Simulation summary

crystal, space group, case, functional, V/N [Å^3/atom]
LiMoPO, Pmma, -2.4% biaxial strain in the (100) plane, r²SCAN, 13.8
orthorhombic Li2BeSiTe4, "Fmm2, orthorhombic", -, PBEsol, 26.6